MnNiSn (#194) | r2SCAN | unit-cell edge length a 4.369 Å | c lattice constant 5.541 Å | ρ 8.424 g cm⁻³ | ⟨dNN⟩ 2.605 Å | minimum atomic pair distance r_min 2.522 Å
Hf2Ge (#140), point defect Zn_Ge, 1 out of 8 | r2SCAN | unit-cell edge length a 6.614 Å | c lattice constant 5.275 Å | average distance from the impurity site to the 10 nearest atoms 2.782 Å | relative change in volume per atom 0.186 %
Hf2Zr6CN7 (#2) | r2SCAN | unit-cell edge length a 3.240 Å | length of lattice vector b 7.251 Å | c lattice constant 8.591 Å
LaCu3S3 (#148), point defect N_S, 1 out of 12 | r2SCAN | unit-cell edge length a 6.684 Å | c lattice constant 19.99 Å | average distance from the impurity site to the 4 nearest atoms 2.079 Å | relative change in volume per atom -1.578 %
Fr2AgGaF6 (#225) | r2SCAN | unit-cell edge length a 8.902 Å
MgVN2 (#166) | r2SCAN | unit-cell edge length a 2.928 Å | c lattice constant 14.89 Å | ρ 4.652 g cm⁻³ | ⟨dNN⟩ 2.069 Å | minimum atomic pair distance r_min 2.038 Å
Zn6Se5Te (P31m) | r2SCAN | unit-cell edge length a 7.013 Å | c lattice constant 6.660 Å
BaO2 (Immm) | HSE06 | unit-cell edge length a 4.456 Å | length of lattice vector b 4.702 Å | c lattice constant 5.232 Å | ρ 5.130 g cm⁻³ | ⟨dNN⟩ 1.891 Å | average distance from Ba to its 8 nearest neighbors 2.734 Å [observed: BaO2 (tetragonal, I4/mmm): density = 5.43 g/cm³]